Within scalar-relativistic r2SCAN, the Ar–Br pair (neutral atoms, isolated) (lowest electronic state found, relative to the separate atoms) (remark: not checked against measurements) is found to have an interaction energy (0.2 Å apart) of 11555.3 eV, an interaction energy (0.25 Å apart) of 7068.7 eV, an interaction energy (0.3 Å apart) of 4597.1 eV, an interaction energy (0.35 Å apart) of 3164.1 eV, an interaction energy (0.4 Å apart) of 2282.1 eV and an interaction energy (0.45 Å apart) of 1672.0 eV.

the reaction hfac* + O* → CF3C(O)CC(CF3)O* + OH* on Ru(0001) (hfac: hexafluoroacetylacetonate) was studied in harmonic transition-state theory on rev-vdW-DF2 (remark: this method missed its lab check on barriers; a much lower path may exist), where its log10 of the forward rate constant in s⁻¹ (200 °C, per site at unit coverages) equals -5.4, its log10 of the forward rate constant in s⁻¹ (300 °C, per site at unit coverages) equals -2.0, its log10 of the forward rate constant in s⁻¹ (400 °C, per site at unit coverages) equals 0.4 and its log10 of the backward rate constant in s⁻¹ (300 °C, per site at unit coverages) equals 3.1.

Rh(Ga) in wurtzite GaN (space group P63mc) (charge +2, no free-carrier scattering, 1e20 defects/cm³) was studied in PBEsol (partly with r2SCAN force constants) + T-matrix and Boltzmann transport (remark: the same calculation in r2SCAN missed its lab check on dopants that give free carriers; the defect's scattering is probably a little low; from a small supercell, whose images affect the defect strongly), where its mean phonon-defect scattering rate (1 THz) equals 0.037 ns⁻¹, its mean phonon-defect scattering rate (1.5 THz) equals 0.24 ns⁻¹, its mean phonon-defect scattering rate (2 THz) equals 1.1 ns⁻¹, its mean phonon-defect scattering rate (3 THz) equals 39 ns⁻¹, its mean phonon-defect scattering rate (4 THz) equals 68 ns⁻¹ and its mean phonon-defect scattering rate (6 THz) equals 53 ns⁻¹.

The reaction Cl* + H* → HCl(g) (recombinative desorption) with one atom from each of two neighbouring top atoms that aren't dimerised (GeH-Cl and GeH-H) on otherwise H-covered Ge(001)-2×1, strained by −3.0% in its plane (2.41 nm² cell) was studied in r2SCAN+rVV10, where its zero-point correction to the activation barrier equals -0.13 eV and its zero-point correction to the reaction energy (to the separated products) equals -0.06 eV.

the gas-phase dissociative electron attachment e⁻ + Ge(OEt) → Ge⁻ + OEt was studied in ωB97M-V//ωB97X-D3(BJ) (remark: not checked against measurements; a structure keeps a stray imaginary mode), where its thermochemical threshold energy at 0 K equals 2.45 eV.

Within HSE06 (partly with r2SCAN force constants) + T-matrix and Boltzmann transport, In on Si's site in beta-Si3N4 (space group P63/m) (charge -1, no free-carrier scattering, 1e20 defects/cm³, 300 K, relaxation-time approximation) (remark: the same calculation in r2SCAN missed its lab check on dopants that give free carriers; the defect's scattering is probably a little low; may not be converged in the phonon mesh; this method makes the pure crystal's conductivity far too high) is found to have a phonon frequency (below which 50% of the heat is carried) of 3.1 THz and a phonon mean free path (below which 50% of the heat is carried) of 73 nm.

Within GGA-PBEsol, aluminum-doped ZrO2 in the polar Pca2_1 phase, Al on 6.25% of cation sites with compensating V_O on 1.56% of O sites ((111) film at +1% biaxial strain, one quasi-random Zr30Al2O63 cell, single domain, axis 1 the long one and 3 along the polarization as counted from fluorite) (remark: not checked against measurements) is found to have a piezoelectric constant e33 of -1.24 C/m², a piezoelectric constant e31 of -1.56 C/m², a piezoelectric constant e32 of -2.02 C/m², a piezoelectric constant e15 of -0.28 C/m² and a piezoelectric constant e24 of 1.10 C/m².

the gas-phase dipolar dissociation e⁻ + TiCl4(PH3) → TiCl4⁻ + PH3⁺ + e⁻ was studied in B2GP-PLYP-D3(BJ)//ωB97X-D3(BJ) (remark: not checked against measurements), where its thermochemical threshold energy at 0 K equals 7.29 eV.

The reaction [C4H9S]* + Ru(EtCp)(dmpd) → dmpd* + [C4H9S]Ru(EtCp) (Ru(EtCp)(dmpd) = (2,4-dimethylpentadienyl)(ethylcyclopentadienyl)ruthenium) at a full inhibitor layer of butanethiol (bound by BuSH → C4H9S* + ½ H2; 5.6 per nm²), less one molecule per cell, on bare TiN(100) (1.78 nm² cell, gas at 10 Pa) was studied in transition-state theory on r2SCAN+rVV10 (remark: not checked against measurements; from a constrained structure, not a true saddle; the reference layer relaxed to a lower form; with estimated vibrations), where its log10 of the reaction probability per collision (250 °C) equals -55.9.

Bis(ethylcyclopentadienyl)ruthenium adsorbed on a full inhibitor layer of pivalic acid (bound by tBuCOOH + OH* → C5H9O2* + H2O; 0.7 per nm²) on methylated a-SiO2 slab modeling SiOCH, bearing 2.8 Si-CH3 groups and 1.4 OH groups per nm² (1.45 nm² cell) was studied in transition-state theory on ωB97M-V//r2SCAN+rVV10 (remark: not checked against measurements; one patch of a glass that a learned potential made; the slab may have a lower form; with estimated vibrations), where its Arrhenius activation energy of molecular desorption (250 °C) equals 0.74 eV, its log10 of the rate constant of molecular desorption in s⁻¹ (150 °C) equals 9.4, its log10 of the rate constant of molecular desorption in s⁻¹ (250 °C) equals 11.1 and its log10 of the rate constant of molecular desorption in s⁻¹ (350 °C) equals 12.2.

Within PBEsol ΔSCF on r2SCAN+rVV10 geometries, an F atom (bonded to C; one of 3 alike) of intact adsorbed CF3COOH on bare Si(100), with buckled dimers (p(2×2)) (coverage 0.85 per nm²) (remark: not checked against measurements; at best metastable, as a reacted form is lower) is found to have a core-level F 1s binding-energy shift (relative to F bonded to C in gaseous CF3COOH) of -1.84 eV.

Within HSE06 on r2SCAN geometries, a Zn atom (bonded to 4 O; 3.11 Å from the defect) at an O vacancy holding two H (charge +2; as one H on metal and a hydroxyl; the missing O was bonded to 2 In and 2 Zn; nearest metals Zn at 1.7 Å, Zn at 1.9 Å, In at 2.9 Å, In at 3.4 Å and Ga at 3.5 Å) in amorphous InGaZnO4 (cooled at 270 K/ps) (remark: such values missed their lab check; a learned potential made the glass; includes a lasting rearrangement of the glass) is found to have a quadrupole coupling C_Q of ⁶⁷Zn of 32.7 MHz.

Within LDA, polar orthorhombic (Pca21) Hf0.5Zr0.5O2 with Sr on 6.25% of the cation sites and compensating vacancies on 3.12% of the O sites (stress-free, one quasi-random Hf15Zr15Sr2O62 cell, single domain, axis 1 the long one and 3 along the polarization as counted from fluorite) (remark: not checked against measurements) is found to have an elastic constant C11 of 372 GPa, an elastic constant C22 of 353 GPa, an elastic constant C33 of 354 GPa, an elastic constant C23 of 121 GPa, an elastic constant C13 of 128 GPa and an elastic constant C12 of 154 GPa.

phosphorus-doped SiGe (F-43m) with a dopant concentration of 7.3×10²⁰ atoms/cm³ (3.12% of the silicon replaced) (ordered alloy, periodic array of neutral dopants, at the undoped r2SCAN lattice) was studied in r²SCAN (remark: not checked against measurements), where its mean linear lattice strain if the cell were freed equals -0.068 %, its linear lattice strain per dopant density equals -0.92 Å³ and its calculated change in the band gap from the dopants' lattice strain alone equals -0.003 eV.

Within RPBE ΔSCF on r2SCAN+rVV10 geometries, a surface Ir atom (bonded to 9 Ir, and to Cl of the adsorbate; level with the adsorbate-free surface's top heavy atom; one of 6 alike) beside the adsorbed product of the step SiH2Cl* → SiH2* + Cl* (earlier: SiH2Cl2 dissociates at its bond to Cl) on pristine Ir(111) (coverage 0.98 per nm²) (remark: its lab check passed, but had no case like this; one H had left the Si atom beforehand, which the equation doesn't show; the product may have lower forms) is found to have a core-level Ir 4f7/2 binding energy (from the Fermi level, calibrated to one measured line) of 60.45 eV and a core-level Ir 4f7/2 binding-energy shift (relative to the substrate's own line) of -0.36 eV.

Within HSE, H at an interstitial site in amorphous In-Sn oxide (In:Sn = 9:1 at. ratio) (153-atom sample no. 5, Fermi level at the conduction band minimum, against ½H2) (remark: a learned potential made the glass; the activation energy is too high, to judge by measurements) is found to have a lowest formation energy plus long-range migration barrier (charge +1) of -0.39 eV.

Within ωB97X-D3(BJ), gaseous SiEt(NMe2)2 (name: bis(dimethylamido)(ethyl)silicon) is found to have a zero-point energy of 6.337 eV.

Within ωB97M-V//ωB97X-D3(BJ), gaseous PtS (name: platinum monosulfide) (remark: not checked against measurements; includes a large, rough spin-orbit shift) is found to have a vertical electron affinity of 2.10 eV, an adiabatic electron affinity of 2.13 eV and an anion vertical detachment energy of 2.18 eV.

Within r²SCAN, rock-salt AlN co-doped with 33.3 at.% Zn and 16.7 at.% Ta (cation basis) (stress-free, one quasi-random Al24Zn16Ta8N48 cell) (remark: the same calculation in r2SCAN+rVV10 missed its lab check) is found to have an energy relative to the wurtzite phase of 312.1 meV per formula unit.

Within optB88-vdW//rev-vdW-DF2, cleavage of hydrogen from surface-bound C2H6, with C2H5 and H both staying adsorbed, on tetragonal MoSi2(112) terminated by silicon (remark: not checked against measurements) is found to have a reaction energy (each species adsorbed separately) of -0.78 eV.

A Zn atom (bonded to 5 O; 3.93 Å from the defect) at an O vacancy (charge +2; the missing O was bonded to 1 In and 3 Zn; nearest metals Zn at 1.9 Å, In at 2.1 Å, Zn at 2.2 Å, Zn at 3.1 Å and Zn at 3.2 Å) in amorphous In-Zn oxide (In:Zn = 1:1) was studied in r²SCAN (remark: such values missed their lab check; a learned potential made the glass), where its quadrupole coupling C_Q of ⁶⁷Zn equals 21.2 MHz and its field-gradient asymmetry η equals 0.55.

Within HSE06 (relaxed in HSE06), the nitrogen-on-oxygen substitutional defect in amorphous indium-gallium-zinc oxide (In:Ga:Zn molar ratio of 1:4:1) (at an O site originally bonded to Ga at 1.82 Å, Ga at 2.03 Å, Ga at 2.18 Å, In at 2.34 Å) (remark: a learned potential made the glass; not checked against measurements, and a related check on crystals missed; the RPA puts such levels lower in energy; one site in one model) is found to have a transition level below conduction band (+1/-1) of 1.49 eV.

One N2 molecule in OSG (SiCOH) with a Si-CH2-Si to Si-O-Si ratio of 1:3 (Si32C16O48H32 cell) (at one cell's lowest site, centred 3.03 Å from the nearest atom of the undisturbed glass, closest contact N to H 2.81 Å) was studied in rev-vdW-DF2 on r2SCAN+rVV10 geometries (remark: not checked against measurements; the glass is a bond-switching model), where its solution energy (from the free gas, negative if bound) equals -0.25 eV.

Within PBEsol ΔSCF on HSE06 geometries, an In atom (bonded to 5 O at 1.99 to 2.34 Å; 2.9 Å from the defect's centre; 0.5 Å into the amorphous SiO2 from the interface) at an O vacancy with added Cl (charge +1; 0.6 Å into the amorphous InGaZnO4 from the interface) in a stack of a-SiO2/a-InGaZnO4 stack (remark: atoms' shifts narrowly missed their lab check; one small model of the interface; includes a wider rearrangement of the stack) is found to have a core-level In 3d binding-energy shift (relative to the same atom without the defect) of 0.38 eV, an initial-state part of the In 3d shift (relative to the same atom without the defect) of 0.41 eV and a final-state (screening) part of the In 3d shift (relative to the same atom without the defect) of -0.03 eV.